Calculated properties

Nb2W3Mo4 [P-3m1], (10-10) surface, 7.7 Å film | DFT-HSE06 | calculated band gap 0.00 eV
BaScCuSe$_3$ [P2$_1$/m] | SCAN+rVV10 | calculated band gap 0.64 eV
LaAg$_3$Al [I4mm], (100) facet, 8.6 Å film | HSEsol | calculated band gap 0.00 eV
MgRuNiAl [F-43m], (110) facet, 12.6 Å film | HSE12 | calculated band gap 0.00 eV
beta-zinc molybdenum oxide | B3PW91 | calculated band gap 4.02 eV; vs experiment: band gap 3.22 eV (wolframite)
CoPt$_2$O$_6$, slab cut parallel to the (10-10) plane, about 13 Å thick (on the ordered crystal's own axes), with S for the outermost O | DFT-HSE06 | calculated band gap 0.00 eV
BiTeS [C2/m], (001) facet, 16.9 Å film | DFT-HSE06 | calculated band gap 0.76 eV
Fe$_2$Al [I4$_1$/amd], (110) facet, 6.3 Å film | HISS | calculated band gap 0.00 eV
HfZr$_2$NbN$_4$ [R3m], (11-20) facet, 6.4 Å film | DFT-HSE06 | calculated band gap 0.00 eV
ordered K<sub>0.5</sub>Rb<sub>1.5</sub>CuAuCl<sub>2</sub>Br<sub>4</sub> [P-4m2, tetragonal] | DFT-HSE06 (remark: doubtful: two programs disagree under PBEsol) | calculated band gap 1.20 eV
LaTaN$_2$O [Pbcm] | HISS | calculated band gap 2.72 eV; vs experiment: LaTaN2O (perovskite): optical gap 2.0 eV (powder, from absorption onset wavelength, diffuse reflectance)
PtNb$_2$Te$_6$ [C2/m] | r²SCAN+rVV10 | calculated band gap 0.00 eV
Sc$_4$BBi$_2$ [I4/mmm], (001) facet, 7.5 Å film | DFT-PBEsol | calculated band gap 0.00 eV
CdHgGeSiP$_4$ [I-4] | DFT-HSE06 | calculated band gap 1.79 eV
Ag2PdSn [P-6m2], (11-20) surface, 7.5 Å film | DFT-HSE06 | calculated band gap 0.00 eV
Pb$_5$SSe$_2$Te$_2$ [Immm], (001) facet, 11.0 Å film | DFT-PBEsol (remark: doubtful: the gap is so narrow that the bands may be crossed or inverted) | calculated band gap 0.08 eV